Relaxed structures from a DFT study of interstitial O in amorphous Ga-Zn oxide (Ga:Zn = 1:1)

They can include metastable forms and reference structures, such as a clean host or a free molecule. Learned potentials proposed many of the starting structures, and made any amorphous part.

A periodic cell (Ga36O91Zn36, charge -1, net moment 1 μB), relaxed in r2SCAN:
163
Lattice="12.6413 0 0 0 12.6413 0 0 0 12.6413" pbc="T T T"
Zn 9.368 11.23 0.025
Zn 3.004 6.55 0.119
O 11.211 1.449 0.172
O 7.734 12.21 0.271
O 5.608 9.948 0.417
Ga 10.403 3.002 0.544
O 3.939 3.154 0.478
Zn 8.767 7.841 0.466
O 11.361 4.613 0.731
Ga 3.818 9.983 0.858
O 8.825 5.785 1
O 3.113 8.27 1
O 6.466 4.427 1.122
O 10.669 7.718 1.321
O 10.832 11.026 1.29
Zn 11.985 0.274 1.42
Zn 2.434 0.967 1.432
Ga 2.629 4.079 1.417
Ga 11.572 9.322 1.411
Ga 5.476 2.916 1.506
Zn 7.962 0.985 1.592
Zn 7.071 10.918 1.622
O 1.07 12.23 1.611
O 8.99 2.726 1.71
Zn 6.284 8.25 1.671
O 3.168 5.731 1.893
O 8.068 9.066 1.913
Ga 8.039 4.475 2.136
Ga 10.698 5.97 2.094
O 1.78 2.685 2.235
O 0.565 9.221 2.261
O 3.233 10.627 2.522
O 6.513 1.819 2.599
Ga 1.391 10.829 2.702
Zn 3.624 7.42 2.781
O 8.463 12.034 2.801
O 12.432 6.008 2.895
O 3.527 0.798 3.089
O 5.857 11.058 3.105
Ga 10.195 11.601 3.103
O 9.707 4.775 3.16
O 11.277 0.41 3.253
O 4.357 3.449 3.343
O 5.438 7.831 3.265
Zn 0.694 7.64 3.421
Ga 4.324 11.855 3.516
Zn 10.035 2.884 3.598
Zn 9.078 8.84 3.57
O 7.113 4.819 3.707
O 10.709 9.939 3.672
Ga 2.788 2.47 3.819
O 11.912 3.028 3.836
Ga 0.055 4.612 4.109
O 9.792 7.162 4.15
O 2.417 7.364 4.319
Ga 6.933 1.728 4.375
Zn 7.409 11.338 4.4
O 1.869 4.256 4.493
Ga 5.544 4.308 4.499
O 0.879 11.146 4.482
Zn 12.382 1.341 4.587
O 8.789 1.82 4.562
Zn 8.584 5.603 4.749
O 7.682 9.464 4.742
Ga 6.309 8.266 4.827
Ga 2.86 5.704 5.026
Zn 11.958 10.095 5.148
O 6.424 0.167 5.162
O 1.84 1.463 5.218
O 12.572 8.193 5.239
O 3.715 11.638 5.35
O 4.642 5.609 5.449
Ga 11.048 7.142 5.43
Ga 1.938 12.217 5.545
O 6.198 2.93 5.561
O 11.856 5.471 5.568
O 9.173 11.669 5.554
O 7.294 6.898 5.715
Ga 9.542 0.806 5.91
O 11.349 0.95 6.177
O 9.028 4.38 6.228
O 5.212 8.513 6.288
Zn 1.568 8.1 6.398
Zn 5.172 0.076 6.475
Zn 4.116 10.001 6.553
O 2.092 6.137 6.714
O 10.941 9.728 6.833
Zn 7.677 3.129 6.864
Zn 5.522 6.672 7.016
Ga 9.26 10.551 6.994
O 10.067 6.908 7.094
Zn 2.46 1.99 7.174
Zn 0.24 5.78 7.155
Ga 8.266 7.481 7.2
O 2.339 9.65 7.17
O 1.187 12.298 7.222
O 3.521 3.612 7.31
O 8.62 1.472 7.355
Ga 10.172 4.997 7.472
O 8.08 9.252 7.666
O 4.174 1.02 7.796
Zn 12.25 1.008 7.829
O 5.207 11.115 7.874
Ga 3.06 5.181 8.007
O 11.849 4.481 8.113
O 0.226 7.523 8.111
Ga 11.693 8.95 8.33
Ga 1.611 10.887 8.334
O 1.013 2.165 8.41
O 6.614 3.574 8.443
O 7.139 6.578 8.354
Zn 4.882 2.817 8.506
O 9.287 11.556 8.529
O 4.262 6.425 8.55
Zn 6.399 9.752 8.656
Ga 9.117 0.699 8.943
O 9.311 4.636 9.086
Ga 4.379 12.285 9.075
Ga 0.491 3.669 9.211
Ga 7.468 4.99 9.17
O 0.204 10.14 9.175
O 10.843 1.438 9.317
O 1.825 4.99 9.422
O 2.75 11.622 9.607
Zn 1.086 6.899 9.744
O 10.577 8.842 9.791
Zn 10.401 3.272 9.946
O 5.468 8.633 10.117
Zn 9.15 10.29 10.08
Ga 4.222 7.319 10.172
O 8.071 1.193 10.331
O 4.049 2.865 10.271
O 7.167 10.575 10.307
O 5.195 0.237 10.554
O 12.219 3.555 10.789
O 2.47 7.726 10.78
Zn 12.042 10.663 10.889
O 7.267 4.836 11.024
Zn 11.404 0.676 11.055
Zn 3.178 4.299 11.081
O 12.41 6.484 11.132
O 10.343 11.586 11.054
Zn 6.978 12.415 11.134
Ga 11.105 7.775 11.236
O 0.405 12.299 11.173
Zn 7.482 2.733 11.332
O 4.335 5.915 11.437
O 9.513 6.924 11.386
Ga 2.168 12.058 11.373
Ga 4.51 1.692 11.619
Ga 6.581 9.188 11.561
O 9.415 3.506 11.674
Ga 8.912 5.296 11.837
Ga 12.604 4.875 12.029
O 8.521 9.47 12.016
Zn 1.572 8.867 12.126
O 12.222 9.086 12.16
O 2.586 10.491 12.234
O 3.066 0.719 12.276
O 1.766 4.771 12.433
Zn 6.014 5.674 12.383
O 6.142 1.969 12.497
O 6.677 7.512 12.564

A periodic cell (Ga36O91Zn36, charge -1, net moment 1 μB), relaxed in HSE06:
163
Lattice="12.6413 0 0 0 12.6413 0 0 0 12.6413" pbc="T T T"
Zn 9.393 11.273 0.021
Zn 3.002 6.541 0.139
O 11.192 1.438 0.155
O 7.75 12.256 0.254
O 5.575 9.942 0.422
Ga 10.403 3.001 0.517
O 3.919 3.204 0.481
Zn 8.761 7.749 0.545
O 11.388 4.589 0.721
Ga 3.79 9.98 0.858
O 8.846 5.728 0.954
O 3.086 8.272 1.004
O 6.474 4.417 1.109
O 10.849 11.028 1.286
Zn 11.989 0.272 1.406
Zn 2.441 0.971 1.429
O 10.671 7.695 1.355
Ga 11.555 9.313 1.425
Ga 5.475 2.919 1.468
Ga 2.632 4.098 1.478
Zn 7.979 1.003 1.605
Zn 7.063 10.956 1.582
O 1.078 12.236 1.606
O 9.007 2.745 1.702
Zn 6.266 8.296 1.692
O 3.164 5.75 1.926
O 8.048 9.1 1.927
Ga 8.044 4.473 2.121
Ga 10.739 5.93 2.062
O 1.786 2.682 2.248
O 0.549 9.228 2.271
O 3.218 10.627 2.52
O 6.509 1.84 2.58
Ga 1.377 10.836 2.699
Zn 3.619 7.439 2.806
O 8.476 12.045 2.777
O 12.438 5.997 2.91
O 3.532 0.795 3.085
O 9.705 4.812 3.149
O 5.852 11.098 3.067
Ga 10.2 11.61 3.095
O 11.294 0.401 3.24
O 4.342 3.451 3.332
O 5.428 7.866 3.286
Zn 0.683 7.643 3.434
Ga 4.314 11.849 3.508
Zn 10.026 2.93 3.609
Zn 9.074 8.866 3.609
O 7.107 4.849 3.678
O 10.713 9.949 3.655
Ga 2.795 2.454 3.823
O 11.902 3.046 3.857
Ga 0.056 4.618 4.137
O 9.762 7.194 4.22
O 2.403 7.361 4.337
Ga 6.925 1.734 4.356
Zn 7.402 11.353 4.362
O 8.783 1.83 4.537
O 1.867 4.26 4.496
Ga 5.54 4.322 4.464
O 0.884 11.156 4.478
Zn 12.371 1.349 4.577
Zn 8.565 5.632 4.742
Ga 6.306 8.287 4.848
O 7.662 9.491 4.768
Ga 2.852 5.701 5.039
Zn 11.957 10.094 5.138
O 6.432 0.181 5.157
O 1.859 1.456 5.219
O 12.564 8.197 5.25
O 3.72 11.63 5.345
O 4.634 5.597 5.437
O 6.203 2.952 5.521
Ga 11.044 7.147 5.455
O 9.192 11.681 5.512
Ga 1.947 12.214 5.541
O 11.864 5.486 5.589
O 7.279 6.915 5.731
Ga 9.536 0.815 5.881
O 11.338 0.961 6.164
O 9.025 4.408 6.22
O 5.191 8.503 6.292
Zn 1.57 8.089 6.398
Zn 5.186 0.041 6.473
Zn 4.107 9.99 6.574
O 2.092 6.128 6.725
Zn 7.669 3.152 6.833
O 10.933 9.733 6.83
Ga 9.248 10.555 6.941
Zn 5.512 6.67 7.014
O 10.065 6.912 7.118
Zn 2.47 1.98 7.186
Zn 0.235 5.777 7.188
Ga 8.265 7.488 7.204
O 2.325 9.652 7.173
O 1.197 12.299 7.212
O 8.622 1.503 7.316
O 3.518 3.608 7.334
Ga 10.166 5.007 7.47
O 8.099 9.26 7.673
O 4.195 0.999 7.799
Zn 12.24 1.02 7.81
O 5.22 11.089 7.887
Ga 3.053 5.176 8.026
O 11.828 4.459 8.118
O 0.22 7.528 8.122
Ga 11.691 8.952 8.321
Ga 1.6 10.89 8.329
O 1.005 2.163 8.4
O 6.613 3.589 8.42
O 7.139 6.59 8.357
O 9.274 11.607 8.447
Zn 4.888 2.815 8.503
O 4.261 6.412 8.565
Zn 6.416 9.732 8.698
Ga 9.107 0.736 8.898
O 9.303 4.645 9.08
Ga 4.374 12.258 9.062
Ga 0.501 3.665 9.205
Ga 7.463 4.998 9.153
O 0.184 10.158 9.159
O 10.829 1.446 9.308
O 1.791 5 9.392
O 2.739 11.626 9.601
Zn 1.085 6.88 9.756
O 10.585 8.844 9.792
Zn 10.428 3.295 9.923
Zn 9.216 10.327 9.951
Ga 4.209 7.302 10.183
O 5.451 8.623 10.152
O 8.039 1.18 10.281
O 4.067 2.81 10.277
O 7.274 10.46 10.356
O 5.218 0.136 10.552
O 12.239 3.551 10.786
O 2.467 7.719 10.787
Zn 12.05 10.647 10.899
Zn 11.402 0.666 11.035
O 7.269 4.83 11.003
O 10.338 11.564 11.029
O 12.402 6.474 11.142
Zn 7.03 12.351 11.095
Ga 11.101 7.763 11.232
O 0.402 12.29 11.179
Zn 7.485 2.719 11.308
Zn 3.305 4.206 11.256
O 9.506 6.936 11.376
Ga 2.162 12.054 11.371
O 4.341 5.913 11.461
Ga 4.547 1.593 11.569
O 9.422 3.502 11.646
Ga 6.56 9.154 11.602
Ga 8.919 5.293 11.785
Ga 12.633 4.863 12.022
Zn 1.569 8.855 12.136
O 12.207 9.067 12.167
O 2.571 10.489 12.231
O 3.081 0.706 12.268
O 8.437 9.512 12.313
Zn 6.038 5.676 12.379
O 6.118 1.982 12.471
O 1.777 4.777 12.466
O 6.671 7.503 12.601

A periodic cell (Ga36O91Zn36, charge -1, net moment 1 μB), relaxed in HSE06:
163
Lattice="12.6413 0 0 0 12.6413 0 0 0 12.6413" pbc="T T T"
O 11.117 1.441 0.118
O 7.945 12.368 0.194
Zn 3.076 6.661 0.279
Ga 10.483 3.164 0.413
O 5.627 10.218 0.357
Zn 8.744 7.815 0.579
O 4.005 2.843 0.69
O 1.147 7.029 0.66
O 11.404 4.769 0.783
Ga 3.856 9.993 0.931
Zn 7.602 1.444 1.049
O 8.793 5.816 1.015
O 6.367 4.565 1.192
O 3.965 8.185 1.165
O 10.878 11.23 1.193
Ga 2.598 3.962 1.269
Zn 12.119 0.433 1.444
O 10.664 7.817 1.403
Ga 11.53 9.464 1.4
Zn 2.662 0.99 1.455
Zn 7.38 11.006 1.458
O 9.012 2.839 1.56
Zn 6.197 8.39 1.603
O 8.068 9.171 1.748
O 1.177 12.367 1.67
O 3.467 5.465 1.79
Ga 5.305 3.253 1.92
Ga 8.008 4.492 2.125
O 0.599 9.358 2.153
O 1.787 2.67 2.267
Ga 10.614 6.093 2.282
O 6.493 1.971 2.566
O 3.327 10.747 2.563
Zn 1.001 7.447 2.699
Ga 1.455 10.903 2.692
Zn 4.014 7.073 2.843
O 8.411 12.011 2.827
Ga 10.181 11.7 2.943
O 12.356 6.015 3.035
O 5.87 11.036 3.008
O 11.207 0.541 3.182
O 3.615 0.887 3.184
O 9.639 4.745 3.194
O 5.753 7.684 3.285
Zn 10.022 2.772 3.42
Zn 9.113 8.88 3.428
O 10.735 10.031 3.509
O 4.355 3.488 3.592
Ga 4.399 11.979 3.656
O 11.877 3.028 3.844
O 7.081 4.631 3.775
Ga 2.728 2.502 3.875
O 2.473 7.18 3.997
O 9.847 7.161 4.01
Ga 0.013 4.591 4.17
Ga 6.973 1.722 4.311
Zn 7.537 11.354 4.422
O 0.899 11.204 4.464
Zn 12.384 1.348 4.562
O 8.796 1.791 4.561
O 1.824 4.214 4.573
O 7.784 9.492 4.725
O 6.175 0.093 4.843
Ga 5.59 4.253 4.767
Zn 8.574 5.507 4.761
Ga 6.46 8.26 4.84
Ga 2.832 5.693 4.99
Zn 11.98 10.042 5.011
O 12.604 8.201 5.245
O 1.859 1.451 5.26
Ga 11.121 7.131 5.3
O 3.728 11.627 5.414
O 4.615 5.597 5.545
O 11.785 5.419 5.635
O 9.096 11.731 5.592
Ga 1.946 12.21 5.587
O 6.267 2.783 5.688
O 7.381 6.87 5.691
Ga 9.602 0.835 5.922
O 11.41 0.869 6.141
O 5.271 8.535 6.219
O 8.974 4.369 6.309
Zn 5.236 0.064 6.477
Zn 1.46 8.159 6.481
Zn 4.168 9.983 6.619
O 2.079 6.172 6.665
O 10.957 9.805 6.768
Ga 9.25 10.527 6.944
Zn 7.741 3.044 7.019
Zn 5.496 6.764 7.033
O 10.088 6.931 6.982
Zn 2.572 2.028 7.176
Zn 0.232 5.814 7.167
Ga 8.312 7.469 7.175
O 2.396 9.631 7.234
O 1.281 12.286 7.288
O 8.753 1.45 7.415
O 3.655 3.638 7.399
Ga 10.224 5.046 7.412
O 8.076 9.23 7.626
O 4.266 1.025 7.823
Zn 12.353 1.016 7.778
Ga 3.072 5.225 7.947
O 5.313 11.139 7.89
O 0.208 7.579 8.086
O 11.866 4.53 8.174
O 1.083 2.248 8.32
O 7.117 6.605 8.306
Ga 11.693 9.028 8.267
Ga 1.67 10.864 8.399
O 4.233 6.476 8.54
O 9.159 11.52 8.466
Zn 4.923 2.814 8.659
O 6.761 3.46 8.749
Zn 6.515 9.789 8.72
Ga 9.356 0.62 8.984
O 9.357 4.759 9.054
Ga 4.438 12.284 9.099
O 11.013 1.434 9.242
Ga 0.522 3.678 9.243
Ga 7.532 5.087 9.171
O 0.173 10.216 9.166
O 1.846 5.023 9.378
O 10.508 8.785 9.64
Zn 1.006 6.896 9.737
O 2.85 11.545 9.679
Zn 10.496 3.367 9.863
O 5.261 8.766 10.045
Zn 9.257 10.291 9.999
Ga 4.056 7.399 10.129
O 8.279 1.145 10.323
O 4.079 2.88 10.415
O 5.342 0.261 10.507
O 7.357 10.331 10.54
O 2.354 7.872 10.645
Zn 7.458 2.811 10.85
O 12.284 3.268 10.764
Zn 12.069 10.869 10.881
O 10.339 11.618 10.865
Zn 12.133 1.309 10.967
Zn 3.123 4.399 10.972
O 7.301 5.011 11.016
O 12.241 6.438 11.007
Ga 11.066 7.853 11.146
Zn 7.115 12.394 11.063
O 0.569 12.402 11.248
O 4.253 6.022 11.429
O 9.428 7.148 11.479
Ga 6.252 9.2 11.534
Ga 2.299 11.917 11.479
O 9.505 3.68 11.568
Ga 4.649 1.69 11.723
Ga 8.945 5.422 11.827
O 12.036 9.206 12.081
Zn 1.349 8.707 12.2
O 3.333 0.493 12.346
O 6.376 2.082 12.264
Zn 5.985 5.752 12.339
O 1.722 4.487 12.361
O 2.487 10.305 12.384
Ga 0.202 5.556 12.546
O 6.694 7.654 12.466
Zn 9.839 12.348 12.496

A periodic cell (Ga36O91Zn36, charge -1, net moment 1 μB), relaxed in HSE06:
163
Lattice="12.6413 0 0 0 12.6413 0 0 0 12.6413" pbc="T T T"
O 11.194 1.45 0.137
O 7.883 12.301 0.194
O 5.58 10.254 0.252
Ga 10.537 3.126 0.443
Zn 3.179 6.679 0.531
O 1.274 6.975 0.5
O 3.942 2.88 0.584
Zn 8.724 7.803 0.609
O 11.433 4.786 0.7
O 8.814 5.793 0.946
Ga 3.876 9.976 0.882
O 6.385 4.575 1.136
Ga 2.484 3.777 1.248
O 10.892 11.181 1.201
Zn 12.135 0.335 1.387
Ga 5.559 2.967 1.446
O 10.629 7.8 1.426
O 4.075 8.189 1.353
Ga 11.535 9.424 1.365
Zn 2.659 0.862 1.458
Zn 8.025 1.108 1.541
Zn 7.189 10.992 1.503
O 9.081 2.852 1.626
O 1.208 12.212 1.568
Zn 6.204 8.336 1.764
O 8.039 9.154 1.849
O 3.047 5.385 2.036
Ga 8.027 4.544 2.107
Ga 10.719 6.022 2.095
O 0.566 9.295 2.189
O 1.774 2.492 2.297
O 6.604 1.954 2.586
O 3.3 10.485 2.647
Ga 1.433 10.839 2.7
O 8.522 12.156 2.714
O 12.419 6.036 2.929
O 5.962 11.046 3.039
O 3.674 0.765 3.135
Ga 10.244 11.725 3.08
O 11.415 0.45 3.199
O 9.683 4.891 3.155
Zn 0.732 7.663 3.265
Zn 3.838 8.31 3.322
O 4.351 3.522 3.395
Zn 10.036 2.99 3.544
Zn 9.105 8.93 3.497
O 10.751 10.009 3.493
O 5.696 8.118 3.599
Ga 4.478 11.851 3.599
O 7.117 4.9 3.694
Ga 2.852 2.459 3.833
O 11.911 3.104 3.789
Ga 0.05 4.665 4.142
O 9.724 7.285 4.25
O 2.458 7.445 4.266
Zn 7.511 11.475 4.293
Ga 6.98 1.797 4.37
Zn 12.46 1.434 4.525
O 8.83 1.895 4.542
O 1.857 4.31 4.501
Ga 5.576 4.367 4.525
O 0.943 11.158 4.474
Zn 8.585 5.665 4.774
Ga 2.89 5.754 4.947
O 7.958 9.692 5.049
Zn 11.966 10.095 5.013
O 6.358 0.211 5.06
O 12.602 8.208 5.128
Ga 6.582 8.462 5.135
O 1.928 1.46 5.207
O 9.367 11.804 5.343
Ga 11.051 7.223 5.447
O 3.789 11.601 5.381
O 4.654 5.668 5.459
Ga 2.01 12.214 5.542
O 6.255 2.986 5.559
O 11.809 5.513 5.572
Ga 9.655 0.897 5.88
O 7.373 6.948 5.861
O 11.455 1.07 6.123
O 9.029 4.429 6.25
Zn 1.52 8.134 6.379
Zn 5.266 0.069 6.534
O 5.419 8.644 6.574
O 10.856 9.655 6.631
O 2.121 6.158 6.66
Zn 4.144 10.027 6.679
Ga 9.131 10.478 6.653
Zn 7.73 3.123 6.896
Zn 0.273 5.77 7.102
Zn 5.566 6.683 7.075
O 10.129 6.901 7.144
Zn 2.517 1.976 7.193
O 2.354 9.654 7.169
O 1.321 12.328 7.235
O 8.734 1.506 7.34
O 3.582 3.598 7.334
Ga 8.361 7.437 7.373
Ga 10.227 5.003 7.461
O 4.222 1.008 7.842
Zn 12.308 1.048 7.794
O 8.143 9.211 7.777
Ga 3.061 5.175 7.945
O 5.276 11.152 7.939
O 0.207 7.586 7.958
O 11.901 4.508 8.115
Ga 11.647 8.992 8.17
O 9.151 11.539 8.207
Ga 1.627 10.88 8.344
O 1.068 2.202 8.4
O 6.662 3.523 8.495
O 7.156 6.57 8.453
Zn 4.897 2.82 8.586
O 4.284 6.348 8.583
Zn 6.376 9.633 8.62
Ga 9.238 0.598 8.895
O 0.08 10.255 9.027
O 9.345 4.649 9.081
Ga 4.385 12.281 9.124
Ga 7.496 4.958 9.186
O 10.926 1.351 9.256
Ga 0.497 3.673 9.258
O 1.835 5.006 9.39
Zn 0.973 6.89 9.624
O 10.508 8.734 9.568
Zn 9.137 10.211 9.685
O 2.788 11.522 9.672
Zn 10.426 3.232 9.871
Ga 4.014 7.342 10.126
O 5.259 8.666 10.059
O 8.155 1.113 10.266
O 4.09 2.896 10.368
O 2.319 7.936 10.444
O 5.309 0.245 10.531
O 7.308 10.304 10.481
O 12.212 3.237 10.742
Zn 11.965 10.812 10.768
O 10.189 11.448 10.775
O 12.235 6.419 10.932
Zn 12.086 1.265 10.979
Zn 3.136 4.388 11.011
O 7.291 4.907 11.034
Zn 7.085 12.287 11.045
Ga 11.045 7.829 11.079
O 0.48 12.311 11.226
Zn 7.613 2.664 11.276
O 9.414 7.132 11.464
Ga 6.254 9.178 11.517
Ga 2.216 11.855 11.475
Ga 4.581 1.643 11.639
O 9.466 3.595 11.621
O 4.194 6.059 11.558
Ga 8.953 5.389 11.772
O 12.029 9.156 12.043
Zn 1.358 8.627 12.072
O 3.243 0.479 12.296
O 1.677 4.349 12.342
Zn 6.024 5.79 12.294
O 2.487 10.231 12.365
O 6.233 2.054 12.47
Ga 0.268 5.552 12.454
Zn 9.713 11.913 12.489
O 6.689 7.675 12.553

A periodic cell (Ga36O91Zn36, charge -1, net moment 1 μB), relaxed in HSE06:
163
Lattice="12.6413 0 0 0 12.6413 0 0 0 12.6413" pbc="T T T"
Zn 9.561 11.346 0.046
Zn 2.931 6.548 0.118
O 11.211 1.488 0.183
O 7.85 12.169 0.247
O 5.533 9.946 0.4
Ga 10.39 3.044 0.529
O 3.891 3.265 0.482
Zn 8.786 7.838 0.459
O 11.333 4.643 0.749
Ga 3.768 10.017 0.913
O 8.773 5.812 0.978
O 3.09 8.291 0.979
O 6.452 4.439 1.081
O 10.746 7.706 1.278
Ga 11.607 9.35 1.264
Zn 2.478 0.968 1.437
O 10.956 11.101 1.357
Zn 12.026 0.375 1.479
Ga 5.43 2.957 1.494
Ga 2.557 4.119 1.458
Zn 7.952 0.995 1.586
Zn 7.149 10.924 1.595
O 1.089 12.274 1.639
O 8.979 2.74 1.687
Zn 6.302 8.343 1.672
O 8.1 9.105 1.787
O 3.078 5.772 1.915
Ga 8.018 4.482 2.108
Ga 10.696 6.004 2.127
O 1.764 2.674 2.221
O 0.517 9.262 2.278
O 6.503 1.86 2.56
O 3.213 10.658 2.559
Ga 1.364 10.852 2.713
Zn 3.602 7.446 2.776
O 8.481 12.071 2.795
O 12.416 6.019 2.932
O 5.861 11.025 2.996
O 3.585 0.817 3.074
O 9.674 4.781 3.128
Ga 10.218 11.648 3.098
O 5.434 7.809 3.22
O 11.255 0.481 3.282
O 4.332 3.46 3.303
Zn 0.664 7.675 3.418
Zn 9.053 8.872 3.529
Ga 4.397 11.885 3.513
Zn 10.005 2.89 3.594
O 7.078 4.819 3.67
Ga 2.769 2.466 3.803
O 10.614 10.021 3.771
O 11.867 3.056 3.903
Ga 0.033 4.624 4.136
O 9.797 7.17 4.065
Ga 6.894 1.727 4.335
O 2.394 7.386 4.321
O 1.852 4.271 4.448
Zn 7.397 11.328 4.365
Ga 5.519 4.301 4.468
O 0.873 11.162 4.496
Zn 12.402 1.368 4.613
O 8.743 1.827 4.565
Zn 8.556 5.614 4.705
O 7.63 9.451 4.702
Ga 6.284 8.246 4.797
O 6.276 0.151 5.007
Ga 2.823 5.714 5.003
O 1.791 1.447 5.111
O 12.534 8.215 5.244
Zn 11.934 10.119 5.15
O 3.759 11.618 5.32
O 4.594 5.552 5.449
Ga 11.021 7.148 5.38
O 6.173 2.923 5.525
Ga 2.001 12.238 5.463
O 11.831 5.493 5.583
O 9.026 11.715 5.629
O 7.276 6.888 5.681
Ga 9.493 0.824 5.913
O 11.309 0.914 6.188
O 9.009 4.39 6.184
O 5.15 8.454 6.227
Zn 1.562 8.098 6.384
Zn 5.194 0.039 6.473
Zn 4.123 9.977 6.545
O 2.06 6.11 6.69
Zn 7.649 3.16 6.827
O 10.914 9.816 6.841
Zn 5.468 6.647 6.993
O 10.022 6.92 7.027
Ga 9.217 10.578 7.026
O 2.331 9.671 7.143
Zn 0.199 5.801 7.182
Ga 8.229 7.484 7.161
O 1.485 12.447 7.204
O 8.606 1.516 7.366
Zn 2.408 1.756 7.397
O 3.375 3.476 7.379
Ga 10.138 5.022 7.426
O 8.063 9.243 7.653
O 4.281 0.968 7.86
Zn 12.044 1.236 7.851
O 5.27 11.054 7.88
Ga 2.971 5.099 7.98
O 11.789 4.449 8.085
O 0.23 7.565 8.084
O 7.087 6.618 8.329
Ga 11.728 9.007 8.276
Ga 1.661 10.958 8.28
O 6.572 3.636 8.383
O 0.898 2.139 8.536
Zn 4.869 2.827 8.485
O 4.223 6.296 8.529
O 9.114 11.569 8.577
Zn 6.456 9.709 8.707
Ga 9.036 0.723 8.959
O 9.258 4.691 9.039
Ga 7.422 5.032 9.144
O 0.19 10.28 9.059
Ga 4.441 12.202 9.082
Ga 0.435 3.708 9.245
O 10.731 1.502 9.37
O 1.708 5.039 9.357
O 2.787 11.614 9.608
O 10.616 8.835 9.698
Zn 0.946 6.887 9.778
Zn 10.349 3.372 9.939
O 5.242 8.631 10.031
Ga 4.09 7.224 10.104
Zn 9.245 10.241 10.078
O 7.957 1.171 10.328
O 4.105 2.79 10.292
O 7.268 10.286 10.521
O 5.24 0.039 10.612
O 12.145 3.637 10.809
O 2.401 7.678 10.761
Zn 12.125 10.726 10.831
O 7.227 4.845 10.993
O 10.406 11.643 10.998
Zn 11.48 0.768 11.055
Zn 7.055 12.269 11.129
O 0.455 12.373 11.143
O 12.276 6.572 11.18
Zn 3.343 4.168 11.316
O 9.415 6.956 11.346
Ga 10.979 7.937 11.301
Zn 7.452 2.735 11.35
Ga 2.203 12.084 11.361
O 4.315 5.928 11.462
Ga 6.223 9.098 11.514
Ga 4.591 1.55 11.558
O 9.365 3.535 11.674
Ga 8.86 5.326 11.822
Ga 12.555 4.964 12.041
Zn 1.634 8.893 12.087
O 12.337 9.175 12.105
O 9.652 9.414 12.087
O 2.61 10.533 12.235
O 3.106 0.732 12.273
O 1.72 4.8 12.437
Zn 6.019 5.719 12.366
O 6.108 1.963 12.52
O 6.693 7.588 12.504
